Simulation summary

Q: What does HSE give for the (100) surface of Sc2Pt5Zn [Pbam] (5.6 Å film)?
A: The calculated band gap is 0.00 eV.

Q: What does HSE give for NbVMoAl [Ama2]?
A: The density of states within about 0.4 eV of the Fermi level is 0.787 states/eV per atom.

Task: estimate the r²SCAN result for potassium incorporated on the strontium sublattice (K_Sr) in cubic Gd2SrO4 [Fd-3m] (1 out of 4) (remark: doubtful: it includes the strain energy of another functional's geometry).
Answer: substitution energy 4.66 eV

Q: What does optB88-vdW give for Ge3SiC [Cm]?
A: The density of states within about 0.2 eV of the Fermi level is 0.032 states/eV per atom.

Q: What does optB88-vdW give for rhombohedral ZnCuPt2 [R-3m]?
A: The density of states within about 0.2 eV of the Fermi level is 0.472 states/eV per atom and the mean Fermi velocity is 7.069 10⁵ m/s.

Q: What does LDA give for a neutral tungsten vacancy (V_W) (next to 4 Mo and 4 W) in tetragonal Mo2W3Nb [P4/mmm] (calculated in a cell of 24 atoms)?
A: The density of states within about 0.4 eV of the Fermi level is 0.678 states/eV per atom.

Task: estimate the LDA result for a neutral oxygen vacancy (V_O) (next to 1 Fe) in orthorhombic Fe2BiScO6 [Amm2] (30-atom host supercell, chemical potentials taken from the elemental phases) (remark: not the ground state; doubtful: it includes the strain energy of another functional's geometry).
Answer: defect formation energy 4.05 eV

Task: estimate the TM result for a trigonal CoAgRb2Cl6(10-10) slab [P-3m1] (thickness t = 17.8 Å).
Answer: electron affinity 3.81 eV

Q: What does r²SCAN give for a rhombohedral Sc5C(11-20) slab [R-3m] (thickness t = 6.5 Å)?
A: The work function is 3.03 eV.

Task: estimate the r²SCAN result for a monoclinic Cu5Pt7(0 1 0) slab [C2/m] (thickness t = 8.1 Å).
Answer: mean distance to the nearest neighbour 2.582 Å, distance between the film's outermost nuclei 6.636 Å and shortest distance between two atoms 2.517 Å

Task: estimate the B3PW91 result for monoclinic OsRu3Te4Se4 [C2/m] (remark: doubtful).
Answer: calculated band gap 0.93 eV

Task: estimate the DD-PBE0 result for Cd4ZnTe5 [Cm].
Answer: calculated widest gap near the Fermi level 1.536 eV and calculated gap between filled and empty levels 1.536 eV
As measured, Cd0.8Zn0.2Te (alloy, F-43m) has an optical gap of 1.57 eV (300 K, transmission cut-on energy, optical transmission).